Calculated properties

AlZr2Te2 in I4/mmm, no. 139 was studied in r2SCAN+rVV10, where its formation energy equals -0.67 eV/atom.